Calculated properties

pristine W(110), reaction HfCl4 → HfCl3* + Cl* at a full inhibitor layer of butanethiol (bound by BuSH → C4H9S* + ½ H2; 6.1 per nm²), less one molecule per cell,, surface cell area 1.48 nm²
functional: optB88-vdW//r²SCAN+rVV10
remark: not checked against measurements; the inhibitors move aside, over an unknown barrier; the reference layer relaxed to a lower form; the top may be a constrained point on the way into the layer; the top of the way in, as none of the reaction's own was located
TS energy relative to separated reactants: 0.42 eV
E_TS(inhibited) − E_TS(uninhibited), each at its best site: 2.87 eV

bare TiN(100) surface, reaction [C6H9]* + RuO4 → [C6H9]O2RuO2* at a full inhibitor layer of 1-hexyne (bound by BuCCH → C6H9* + ½ H2; 5.6 per nm²), surface cell area 1.78 nm²
functional: r²SCAN+rVV10
remark: not checked against measurements; its electronic state is in doubt; other bonds change too; the top may be a constrained point on the way into the layer
TS energy relative to separated reactants: -0.69 eV

pristine Ru(0001), reaction C4H10N* + H2 → BuNH2 + H* at a full inhibitor layer of butylamine (bound by BuNH2 → C4H10N* + ½ H2; 2.5 per nm²), surface cell area 1.57 nm²
functional: optB88-vdW//r²SCAN+rVV10
remark: r2SCAN+rVV10 missed its lab check on layers' densities and losses; a lower path may exist
TS energy relative to separated reactants: 0.31 eV
maximum activation energy from any minimum along the reaction path: 0.49 eV

pristine Cu(111), reaction HfCl4 → HfCl3* + Cl* at a full inhibitor layer of p-toluidine (bound by toluidine → C7H8N* + ½ H2; 4.0 per nm²), surface cell area 1.48 nm²
functional: rev-vdW-DF2//r²SCAN+rVV10
remark: not checked against measurements; the inhibitors move aside, over an unknown barrier; the top may be a constrained point on the way into the layer
TS energy relative to separated reactants: 0.87 eV
E_TS(inhibited) − E_TS(uninhibited), each at its best site: 1.51 eV

aminated m-HfO₂(001) with 3.8 bridging NH₂/nm² and 3.8 bridging OH/nm², reaction MoOCl4 → MoOCl3* + Cl*, surface cell area 1.06 nm²
functional: ωB97M-V//r²SCAN+rVV10
remark: r2SCAN+rVV10 missed its lab check on barriers; the saddle may be that of another motion; the slab has a lower form
TS energy relative to separated reactants: -1.42 eV

bare Mo(110), reaction [C2H5S]* + Mo(CO)6 → [C2H5S]Mo(CO)5* + CO at a full inhibitor layer of diethyl sulfide (bound by Et2S → C2H5S* + C2H5*; 2.6 per nm²), 1.54 nm² cell
functional: optB88-vdW//r²SCAN+rVV10
remark: not checked against measurements; from a constrained structure, not a true saddle
TS energy relative to separated reactants: 0.55 eV
reaction barrier from the adsorbed state: 1.21 eV

a-SiO₂ slab with 4.1 surface OH per nm², reaction O-[C3H9Si]* + CoCp(CO)2 → O-Co(CO)2* + [C3H9Si]C5H5 (CoCp(CO)2 = dicarbonyl(cyclopentadienyl)cobalt) at a full inhibitor layer of (dimethylamino)trimethylsilane (bound by SiMe3(NMe2) + H* → SiC3H9* + C2H7N; 2.8 per nm²), less one molecule per cell,, surface cell area 1.45 nm²
functional: optB88-vdW//r²SCAN+rVV10
remark: not checked against measurements; from a constrained structure, not a true saddle; one patch of a glass that a learned potential made; the slab has a lower form
TS energy relative to separated reactants: 3.35 eV
reaction barrier from the adsorbed state: 4.19 eV

a-Al₂O₃ slab with 7.2 surface OH per nm², reaction O-[C3H9Si]* + InCp → O-In* + [C3H9Si]C5H5 (InCp = (cyclopentadienyl)indium) at a full inhibitor layer of (dimethylamino)trimethylsilane (bound by SiMe3(NMe2) + H* → SiC3H9* + C2H7N; 2.7 per nm²), less one molecule per cell,, surface cell area 1.11 nm²
functional: HSE06-D3(BJ)//r²SCAN+rVV10
remark: not checked against measurements; one patch of a glass that a learned potential made; the slab has a lower form
TS energy relative to separated reactants: 1.50 eV
reaction barrier from the adsorbed state: 2.49 eV
E(adsorbed products) − E(separated reactants): 0.79 eV
reaction energy including product desorption, relative to the separated reactants: 1.77 eV